With WC, we obtain for the Ti2Ag (101) surface (space group I4/mmm, tetragonal) (slab thickness = 11.4 Å) a density of states within about 0.2 eV of the Fermi level of 1.105 states/eV per atom.